First-principles data

formula	symmetry	system	functional	remark	result
antipolar orthorhombic (Pbca) HfO2 with Si on 6.25% of the cation sites, with the dopants filling adjacent cation planes in turn, normal to the polar phase's c axis	-	unstrained Hf30Si2O64 supercell	r²SCAN+rVV10	-	mean Bader charge of Si 3.30 e; mean Bader charge of Hf 2.73 e; mean Bader charge of O -1.38 e
bare (0001) face of ruthenium	-	reaction NiCp2 → C10H9Ni* + H* (by C-H scission; NiCp2 = bis(cyclopentadienyl)nickel), A = 1.01 nm² per cell	r²SCAN+rVV10	this method missed its lab check on barriers; crowded by its periodic images; the adsorbed molecule has a nearly broken bond	activation barrier (from the adsorbed state) 0.23 eV
cubic RuAl(501)	#221	unreconstructed, vicinal to Al-ended (100), second lowest-energy edge termination in PBEsol at midway chemical potentials, whose least coordinated atom is Al with 8 neighbours, with 0.5 fewer Al atoms per period than the crystal and its terraces would have	RPBE on rescaled PBEsol geometries	not checked against measurements	surface energy (chemical potentials midway between the pure elements' limits) 1.4 J/m²
bare (110) face of molybdenum	-	inhibitor layer of ethanethiol (bound by EtSH → C2H5S* + ½ H2), A = 1.54 nm² per cell	optB88-vdW//r²SCAN+rVV10	r2SCAN+rVV10 missed its lab check on layers' densities and losses	reaction energy per added molecule (from 0 to 0.7 per nm²) -2.63 eV; reaction energy per added molecule (from 0.7 to 1.3 per nm²) -2.61 eV; reaction energy per added molecule (from 1.3 to 2.6 per nm²) -2.56 eV; reaction energy per added molecule (from 2.6 to 3.3 per nm²) -2.48 eV; reaction energy per added molecule (from 3.3 to 4.6 per nm²) -2.36 eV; reaction energy per added molecule (from 4.6 to 5.2 per nm²) -2.07 eV
a-InGaZnO4 (cooling rate 270 K/ps)	-	O atom (neighbours Ga at 1.83 Å (which has 5 O), Zn at 1.90 Å (4 O), Zn at 1.94 Å (4 O); 3.6 Å from the defect) at an O vacancy holding one H (charge +1; as H on metal; the missing O was bonded to 2 In and 2 Ga; nearest metals Ga at 1.9 Å, In at 2.2 Å, Ga at 2.6 Å, In at 2.8 Å and In at 3.5 Å)	r2SCAN	such values missed their lab check; a learned potential made the glass	quadrupole coupling C_Q of ¹⁷O 4.49 MHz; field-gradient asymmetry η 0.63
cubic TiN	#225	[100] tensile test at a constant confining pressure of 8 GPa, other stresses relaxed, stress and strain measured from the hydrostatically compressed state	r2SCAN	not checked against measurements; approximate; only a few wavevectors were tested	true stress at the first instability (by a soft phonon) 34.4 GPa; engineering tensile strain at the first instability 8.7 %
H interstitial close to the Si(001)/Si3N4 interface	-	0.2 Å into the Si from interface 2, bonded to 1 N at charge +1, bonded to 1 Si at charge -1, Fermi level at the VBM of Si, against H2 molecules	HSE06	one site in one model; its depth differs with its charge; not checked against measurements	formation energy (charge +1) -1.42 eV
amorphous InGaZnO_x (In/Ga/Zn molar ratio 2/1/1)	-	Zn atom (bonded to 4 O; 3.32 Å from the defect) at interstitial H (charge -1; as H on metal; nearest metals Zn at 1.7 Å, In at 2.0 Å, Ga at 2.7 Å, In at 3.2 Å and In at 3.3 Å)	LAK on r²SCAN geometries	such values missed their lab check; a learned potential made the glass; usually not the lowest form at this charge	quadrupole coupling C_Q of ⁶⁷Zn 24.2 MHz
wurtzite Al0.67Sc0.33N with Ga on 8.33% of the cation sites	-	(0001) film at +3% biaxial strain, one quasi-random Al28Sc16Ga4N48 cell	PBEsol	not checked against measurements	lattice constant a 3.369 Å; lattice constant c 4.762 Å
gaseous Ge(NMe2)2	-	name: bis(dimethylamido)germanium	binary-encounter-Bethe (BEB) theory on Hartree-Fock orbitals with an ωB97M-V threshold	not checked against measurements	peak total electron-impact ionization cross section 19.1 Å²; electron energy at the peak of the ionization cross section 72 eV
hydroxylated (-111) face of monoclinic-phase HfO2 bearing 2.3 terminal and 2.3 bridging OH groups per square nanometer	-	surface O atom (bonded to Hf, and to Hf of the adsorbate; accepting an H bond from O; 0.2 Å above the adsorbate-free surface's top heavy atom) beside the adsorbed product of the step (O)2Hf(NMe2)2* + H2O → (O)2Hf(NMe2)(OH)* + HNMe2 (earlier: Hf(NMe2)4 binds at O-H and loses NMe2 as HNMe2, then the grafted group loses NMe2 as HNMe2 to another O-H), surface coverage 0.76 nm⁻²	r²SCAN ΔSCF on r²SCAN+rVV10 geometries	its lab check passed, but had no case like this; the product may have lower forms	core-level O 1s binding energy (from the vacuum level of the adsorbate-free surface, calibrated to one measured line) 534.36 eV; core-level O 1s binding-energy shift (relative to the substrate's own line) -0.85 eV; initial-state part of the O 1s shift (relative to the substrate's own line) -0.99 eV; final-state (screening) part of the O 1s shift (relative to the substrate's own line) 0.14 eV
the gas-phase reaction Mo(SiH3)F5 → MoF5 + SiH3	-	-	a collision-limit estimate on CCSD(T)//PBE0-D3(BJ)	not checked against measurements	log10 of an upper bound on the high-pressure rate constant in s⁻¹ (200 °C) 7.5; log10 of an upper bound on the high-pressure rate constant in s⁻¹ (300 °C) 9.4; log10 of an upper bound on the high-pressure rate constant in s⁻¹ (400 °C) 10.8
the aqueous conversion of [Mn(C2H4O7P2)(H2O)4]²⁻ (octahedral, sextet, ligand bound by 2 phosphoryl O, protonated at alcohol O) to [Mn(C2H4O7P2)(H2O)3]²⁻ (trigonal bipyramidal, sextet, ligand bound by 2 phosphoryl O, protonated at alcohol O)	-	balanced by liquid water; ligand, in any protonation state: 1-hydroxyethane-1,1-diphosphonate	r²SCAN-D4/SMD//B3LYP-D4 with no outer waters	not checked against measurements	standard Gibbs energy change at 25 °C 8.1 kJ/mol
cleavage of SiH3SiH2* into SiH3* and SiH2* on IrSi(011) terminated by Si (axis convention b < a < c)	-	-	rev-vdW-DF2	not checked against measurements; an adsorbate has partly split	reaction energy (each species adsorbed separately) -0.74 eV
gaseous Cu(allyl)2⁺	-	cation of: bis(allyl)copper	ωB97M-V//ωB97X-D3(BJ)	-	ground-state spin multiplicity 1
the aqueous cleavage of the Si-H bond of Si(OSiH3)(SiH3)(OH)-H (a cluster model of silicon with oxygen) by OH⁻	-	3 further explicit waters, etchant at 1 mol/L, associative path	ωB97M-V/SMD//B3LYP-D4	this method missed its lab check	Gibbs energy barrier at 25 °C (largest rise from the reactants or any minimum reached first) 45.0 kJ/mol; log10 of the Eyring rate per bond in s⁻¹ (25 °C, 1 mol/L of etchant) 4.9; log10 of the second-order Eyring rate constant per bond in L mol⁻¹ s⁻¹ (25 °C, dilute limit) 7.6
AlMe3 adsorbed on bare α-Al2O3(0001)	-	coverage 0.73 per nm², reacted: split into AlCH3 (on O) and 2 × CH3 (on Al), 2 Al-C bonds opened	rev-vdW-DF2//r²SCAN+rVV10	not checked against measurements; counts from the monomer, though the vapour can be largely dimers; other products may be lower	reactive adsorption energy from the gas (negative if exothermic) -4.11 eV
gas-phase dissociative ionization e⁻ + GeCl3(OSiMe3) → GeCl2(OSiMe3)⁺ + Cl + 2 e⁻	-	-	ωB97M-V//ωB97X-D3(BJ)	not checked against measurements	thermochemical threshold energy at 0 K 11.65 eV
tetragonal YAg2	#139	r2SCAN lattice parameters and atomic positions	r²SCAN + Boltzmann transport with a constant mean free path	this method missed its lab check	apparent carrier density from the size of the mean Hall coefficient at 295 K 6.73 ×10²² cm⁻³; Hall mobility at 295 K per nm of mean free path 0.560 cm²/(V s)
Ir(111) surface, no adsorbates or surface termination groups	-	reaction NH3 → NH2* + H* (dissociative adsorption), A = 1.02 nm² per surface cell	RPBE//r²SCAN+rVV10	not checked against measurements	adsorption energy before reaction (negative if bound) -0.67 eV; reaction energy (from the separated reactants to the product) -0.11 eV
N–Cd pair (neutral atoms, isolated)	-	spin treatment: unrestricted, state: lowest found	scalar-relativistic r²SCAN	-	expectation value of S² (1 Å apart) 0.75; expectation value of S² (1.1 Å apart) 0.75; expectation value of S² (1.2 Å apart) 0.75; expectation value of S² (1.3 Å apart) 0.76; expectation value of S² (1.4 Å apart) 0.76; expectation value of S² (1.5 Å apart) 0.77
MFM capacitor at V = 0 (film: Pca21 ZrO2 (001), both electrodes: Cu (111))	-	8 cation planes thick, fcc Cu strained to fit the film, abrupt single-domain model, polarization counted from cubic fluorite, planes counted from the interface that the polarization points away from	r²SCAN+rVV10	not checked against measurements	out-of-plane polar cation-anion offset in cation plane 2 0.32 Å; out-of-plane polar cation-anion offset in cation plane 3 0.33 Å; out-of-plane polar cation-anion offset in cation plane 4 0.33 Å; out-of-plane polar cation-anion offset in cation plane 5 0.33 Å; out-of-plane polar cation-anion offset in cation plane 6 0.34 Å; out-of-plane polar cation-anion offset in cation plane 7 0.37 Å
bare Ru(0001) vs. methylated amorphous SiO2 standing in for SiOCH, σ(Si-CH3) = 2.8 nm⁻², σ(OH) = 1.4 nm⁻²	-	initial uptake of RuO4 after the inhibitor 3-hexyne (100 Pa; a layer with a one-molecule gap in each cell wherever it stays), at 10 Pa precursor	transition-state theory on rev-vdW-DF2//r²SCAN+rVV10 (no better than guessing on published processes)	this method missed its lab check on sticking probabilities; first steps on ideal surfaces, not a film's selectivity; one patch of a glass that a learned potential made; the slab may have a lower form; this approach missed its lab check on selectivity; uptake on Ru(0001) may be too high; uptake on SiOCH may be too low	log10 of the uptake rate on Ru(0001) over that on SiOCH (150 °C) 13.8; log10 of the uptake rate on Ru(0001) over that on SiOCH (250 °C) 11.9; log10 of the uptake rate on Ru(0001) over that on SiOCH (350 °C) 10.6
gaseous PEt3	-	name: triethylphosphine	ωB97M-V without VV10//ωB97X-D3(BJ)	-	dipole moment 1.24 D